formula	symmetry	case	experiment	theory	result
Y4SnTe4	C2/m	+1.5% biaxial strain in the (100) plane	-	DFT-PBEsol	density of states within about 0.2 eV of the Fermi energy 0.153 states/eV per atom; strain energy 2.762 meV/atom; direction-averaged in-plane stress σip (positive for tension) 1.005 GPa
PuSb	P63/mmc	-	PuSb (NaCl type, Fm-3m): ordered moment = 0.75 μB (for Pu, ferromagnetic phase)	TM	density of states within about 0.2 eV of the Fermi energy 2.017 states/eV per atom; mean magnitude of the group velocity on the Fermi surface 0.491 10⁵ m/s; spin polarization near the Fermi level 96.93 %; maximum local spin moment 4.998 μ_B; structural energy difference relative to the Pm-3m form 128.4 meV/atom